First-principles data

Mg5Ir2AgIn2 (P4/mbm)
functional: r²SCAN
Ir-site V_zz: 4.83 ×10²¹ V/m²
electric field gradient asymmetry η at the iridium nucleus: 0.30
absolute value of the nuclear quadrupole coupling constant of iridium: 95.2 MHz
highest ν_NQR(Ir): 48.3 MHz

Sr2PdPt4Si3 (P-4m2)
functional: r²SCAN
universal elastic anisotropy (A_U): 0.95

HfZrFe₂Ir₂Al₂ (P4̄m2)
functional: r²SCAN
absolute value of the nuclear quadrupole coupling constant of iridium: 16.9 MHz
highest ν_NQR(Ir): 9.31 MHz

Aurivillius-phase Bi₂W₂O₉ (Pbcn), CB electrons
functional: r2SCAN + SOC
S at carrier concentration 1e+18 cm⁻³ and T = 300 K: -576 μV K⁻¹
S at carrier concentration 1e+19 cm⁻³ and T = 300 K: -378 μV K⁻¹
S at carrier concentration 1e+20 cm⁻³ and T = 300 K: -180 μV K⁻¹
S at carrier concentration 1e+21 cm⁻³ and T = 300 K: -45 μV K⁻¹

ZrMnAs (P-62m)
functional: r2SCAN + SOC
orbital moment of Mn for a-axis magnetisation: 0.022 μ_B
Mn orbital moment for magnetization along the c axis: 0.026 μ_B

La₂ZnSn intermetallic (P2₁/m), Sn-119 Moessbauer spectrometry
functional: r²SCAN
tin isomer shift referenced to SnO₂ or CaSnO₃: 1.85 mm/s
Mössbauer quadrupole splitting of tin: -0.48 mm/s
Sn-site V_zz: 5.34 ×10²¹ V/m²
electric field gradient asymmetry η at the tin nucleus: 0.75

Cu₂O(110)/PbSe(110)
functional: r2SCAN+rVV10
interface dipole potential: 0.39 eV

Zr₂V₃Fe intermetallic (R3̄m)
functional: r2SCAN + SOC
Fe orbital moment for magnetization along the c axis: 0.039 μ_B
orbital moment of V for a-axis magnetisation: -0.023 μ_B
orbital moment of Fe for a-axis magnetisation: 0.033 μ_B

Nd₂O₂(O₂) (C2/m), p-type carriers
functional: HSE
peak τ-scaled power factor σS²/τ at 300 K: 17 ×10¹⁰ W/(m K² s)
peak τ-scaled power factor σS²/τ at 600 K: 41 ×10¹⁰ W/(m K² s)
peak τ-scaled power factor σS²/τ at 900 K: 50 ×10¹⁰ W/(m K² s)

potassium magnesium beryllium fluoride KMgBe₂F₈ (P1̄)
functional: r2SCAN shifted to the HSE06 gap
Abbe's number: 8.9

yttrium scandium nitride Y₂ScN₃ (P3̄m1), point defect Nᵢ
functional: HSE
charge-state transition level (+2/+1) referenced to the VBM: 0.18 eV
charge-state transition level (+2/+1) under the CBM: 0.81 eV
charge-state transition level (+1/0) referenced to the VBM: 0.74 eV
charge-state transition level (+1/0) under the CBM: 0.26 eV
charge-state transition level (0/-1) referenced to the VBM: 0.80 eV
charge-state transition level (0/-1) under the CBM: 0.19 eV

chalcopyrite CdSiP₂, point defect V_{Cd}, under the most favorable growth conditions for the defect
functional: r2SCAN with HSE06 band edges
formation energy in the +1 charge state with the Fermi level at the valence band maximum: 2.94 eV
formation energy in the -1 charge state with the Fermi level at the valence band maximum: 3.06 eV
formation energy in the -2 charge state with the Fermi level at the valence band maximum: 3.68 eV